DFT results

Formula & Symmetry & Functional & Calculated band gap [eV] \\
\hline
LiThPdGe$_2$ & I-4m2, no. 119 & r2SCAN & 0.00 \\
ScNbSnC & P-6m2, no. 187 & HSE06 & 0.00 \\
Eu(OH)2Br & P21/m & HSE06 & 1.75 \\
NaCrPuO$_6$ & P2$_1$/c, no. 14 & HSE06 & 2.97 \\